DFT results

| formula | symmetry | case | theory | remark | result |
|---|---|---|---|---|---|
| two-atom system of uncharged Rb and Pb in free space | - | lowest electronic state found, relative to the separate atoms | scalar-relativistic r2SCAN | not checked against measurements | energy relative to the separated atoms at R = 0.8 Å 705.0 eV; energy relative to the separated atoms at R = 0.9 Å 438.0 eV; energy relative to the separated atoms at R = 1 Å 279.4 eV |
| gas-phase reaction ZrEt4 + H2S → ZrEt3(SH) + C2H6 | - | - | r2SCAN-D4//PBE0-D3(BJ) | not checked against measurements | heat of reaction at 298 K (ΔH, negative if exothermic) -160.5 kJ mol⁻¹ |
| Si–H bond cleavage in Si(SiH3)F2-H (Si cluster model) by H2O in aqueous solution | - | 3 further explicit waters, in pure water, an alternative to the lowest path found, associative path | LC-ωPBE-D3(BJ)/SMD//B3LYP-D4 | this method missed its lab check | overall free-energy barrier ΔG‡ (25 °C, largest climb from the reactants or any earlier minimum) 67.3 kJ mol⁻¹ |
| (111) face of Si with one Si–H bond per top-layer atom | - | ordered monolayer of the alkene C14H25F3 (Si-H* + R-CH=CH2 → Si-CH2CH2R*, R = 12,12,12-trifluorododecyl) | r2SCAN+rVV10 on rev-vdW-DF2 geometries | not checked against measurements; a small difference, which magnifies errors | energy change per molecule added on taking the packing density from 3.13 to 3.91 per nm² (negative if energy is released) -2.7 eV |
| surface-hydroxylated m-ZrO2(-111) (4.5 OH_br/nm²) | - | surface Zr atom (bonded to 6 O, and to N of the adsorbate; 1.5 Å below the adsorbate-free surface's top heavy atom) beside reacted Hf(NEtMe)4 (turned into C12H33HfN4 (with H from the slab, on O and Zr)), coverage 0.75 per nm² | HSE06 ΔSCF on r2SCAN+rVV10 geometries | its lab check passed, but had no case like this; other products may be lower; less sure for a transition metal in a compound | Zr 3d5/2 binding energy shift relative to the substrate peak 0.15 eV |
| gaseous GaH3(AsH3)⁻ | - | doublet, in loosely held pieces, anion of: (arsine)trihydridogallium | ωB97X-D3(BJ) | - | ZPE 1.069 eV; smallest harmonic wavenumber 31 cm-1; harmonic wavenumber of the highest-frequency mode 2242 cm-1 |
| the reaction Ru(acac)2(CO)2* → Ru(CH3C(O)CHC(CH2)O)(acac)(CO)2* + H* on Ru(0001) precovered with 12.6 Si per nm² | - | 1.59 nm² cell, acac: acetylacetonate | optB88-vdW//rev-vdW-DF2 | the same calculation in rev-vdW-DF2 missed its lab check on clean surfaces' barriers; the layer has a lower arrangement that the search missed; the barrier may be far too high, as the path may not begin at the reactant's lowest pose; the surface itself rearranges; the layer rearranges into a lower form than its reference; the search may have missed a lower arrangement of the layer; only an estimate, as no saddle converged | transition-state energy referenced to the vapor-phase reactant -0.27 eV |
| wurtzite AlP, 180° domain wall, (21-30) wall plane | - | an IDB* with a kink every 2½ cells, whose step moves those kinks, at +3% biaxial strain across the polar axis | r2SCAN+rVV10 | not checked against measurements | areal energy density of the domain wall 195 mJ/m²; domain-wall migration barrier per unit area 142.3 mJ/m²; threshold field for barrier-free displacement of the whole domain wall at 0 K 26 MV/cm; difference in polarization between the domains on either side of the wall 173.4 μC cm⁻² |
| GaP | - | O in an interstitial position (O_i), charge -2, no free-carrier scattering, 1e20 defects/cm³, 300 K, relaxation-time approximation | PBEsol (partly with r2SCAN force constants) + T-matrix and Boltzmann transport | the same calculation in r2SCAN missed its lab check on dopants that give free carriers; the defect's scattering is probably a little low | 50% accumulation frequency of the lattice thermal conductivity 1.3 THz; phonon mean free path Λ corresponding to a normalized cumulative thermal conductivity of 50% 660 nm |
| amorphous In-Ga-Zn oxide (In:Ga:Zn = 3:2:1) | - | In atom (bonded to 5 O at 2.07 to 2.18 Å) (the higher in coupling of 2 such), defect-free, quenched sample 1 | r2SCAN with semicore states | such values missed their lab check, which had only other elements; a learned potential made the glass | QCC C_Q for In-115 359 MHz |
| gaseous Zn2(S2CNEt2)4 in the saturated vapor over solid Zn2(S2CNEt2)4 | - | molecular crystal, space group P21/c, 2 formula units per primitive cell | PBE0-D4//rev-vdW-DF2 | the same calculation in rev-vdW-DF2 missed its lab check on differences between like compounds; melting and decomposition are ignored; this method overstates metal-organics' vapor pressures, on average over tenfold | molar fraction at a saturation vapour pressure of 1 Torr 4.1e-05 |
| BHF(ads) → BF(ads) + H(ads) on the Mo(110) surface | - | - | optB88-vdW//rev-vdW-DF2 | not checked against measurements | ΔE_rxn (species adsorbed separately) -0.25 eV |
| SiCl–MoSi2(110) adsorption system (tetragonal substrate, molybdenum/silicon surface termination) | - | - | rev-vdW-DF2 | - | sum of net atomic Bader charges over the adsorbate -0.37 e; work-function difference between the surface with and without the adsorbate, one adsorbate per 1.25 nm² 0.31 eV; wavenumber of the stiffest harmonic adsorbate mode 573 cm-1 |
| amorphous In-Ga-Zn-O (In:Ga:Zn = 1:1:2) | - | H atom (neighbours Zn at 1.69 Å (which has 3 O), Zn at 1.74 Å (4 O), In at 2.42 Å (4 O); nearest O at 2.71 and 2.74 Å) at an O vacancy holding one H (charge 0; as H on metal; the missing O was bonded to 1 In and 3 Zn; nearest metals Zn at 1.7 Å, In at 1.9 Å, Zn at 2.1 Å, Zn at 2.6 Å and Zn at 3.5 Å) | r2SCAN meta-GGA | not checked against measurements; a learned potential made the glass; it may ionize in a larger cell; this form is never the stable one in HSE06 | A_iso(¹H) 114 MHz; principal value of A(¹H) with the smallest magnitude 110 MHz; second-strongest principal hyperfine coupling to the hydrogen-1 nucleus 112 MHz; ¹H HFCC (largest-magnitude principal component) 121 MHz |
| Ruddlesden-Popper Sr2TiO4 with 2 La for Sr and 2 Sc for Ti in 4 formula units | - | lowest arrangement found, stress-free, space group Pc, the ideal Ruddlesden-Popper cell's axes a ≤ b | GGA-PBEsol | not checked against measurements; includes local shifts around the defects | mean Ti polar displacement ⟨ua⟩ 0.017 Å; mean polar off-centring of titanium along the b axis 0.017 Å; average polar shift of Ti in the c direction 0.078 Å; ionic polarisation (point-charge model, formal valences) 6.3 μC cm⁻² |
| polar orthorhombic (Pca21) HfO2 with Cd on 3.12% of the cation sites and compensating vacancies on 1.56% of the O sites | - | stress-free, one quasi-random Hf31CdO63 cell, uniform polarization reversal with oxygen crossing the cation planes, through Pbcm | HSE06 on r2SCAN+rVV10 geometries | not checked against measurements | polarization reversal barrier 193.7 meV per formula unit |
| gas-phase EI fragmentation pathway SiHFClBr + e⁻ → SiFClBr + H⁺ + 2e⁻ | - | - | B2GP-PLYP-D3(BJ)//ωB97X-D3(BJ) | not checked against measurements | thermochemical threshold at 0 K 17.43 eV |
| CHC bound to the (001) face of β-Mo2N terminated by both molybdenum and nitrogen | - | - | rev-vdW-DF2 | - | sum of net atomic Bader charges over the adsorbate -1.09 e; work-function difference between the surface with and without the adsorbate, one adsorbate per 1.08 nm² 0.03 eV; wavenumber of the stiffest harmonic adsorbate mode 3097 cm-1 |
| alpha-quartz SiO2 | - | Si-site Sn (Sn_Si) | r2SCAN with HSE06 band edges | a charge may not be stable; such peaks were too low in GaN | photoluminescence peak energy for radiative recombination of a valence-band hole with the defect in charge state -1 4.12 eV |
| gaseous CoCl(CO)2⁺ | - | quartet, cation of: dicarbonylchlorocobalt | ωB97M-V//ωB97X-D3(BJ) | - | electronic energy of the doublet relative to the quartet 0.50 eV |
| Si2ON2 | Cmc21, no. 36 | Si-site Ru (Ru_Si) | r2SCAN with HSE06 band edges | such peaks were too low in GaN | photoluminescence peak energy for radiative recombination of a valence-band hole with the defect in charge state -1 2.62 eV |
| gas-phase reaction NbI3 → NbI2 + I | - | - | ωB97M-V//PBE0-D3(BJ) | not checked against measurements | BDE at 298 K 269.2 kJ mol⁻¹; free energy change ΔG for the reaction at 298 K, 1 bar 233 kJ mol⁻¹; free energy change ΔG for the reaction at 500 K, 1 bar 207 kJ mol⁻¹; free energy change ΔG for the reaction at 700 K, 1 bar 181 kJ mol⁻¹ |
| initially bare TiN(100), then modified (N replaced by 3 Cl: 2.8 per nm²) | - | recoil ejection of Cl from the surface, kick along the outward normal to the Cl atom, which has 2 Cl-Ti bonds to the surface and is outermost, 0.71 nm² cell at 0 K, one trajectory after a recoil of 6.832 eV | r2SCAN molecular dynamics | the fragment may still share charge with the slab where its flight was stopped | elevation of Cl relative to its starting height at an elapsed time of 75.65 fs 3.53 Å; elevation of Cl relative to its starting height at an elapsed time of 93.2 fs 4.06 Å; elevation of Cl relative to its starting height at an elapsed time of 109.17 fs 4.50 Å |
| 2H-MoSe2 | - | Se-site Cl (Cl_Se) | DD-RSH-CAM | not converged with the cell's size; a charge may not be stable; this method missed its lab check | trap level Et − Ev (0/-) 1.32 eV; trap depth Ec − Et (0/-) 0.07 eV |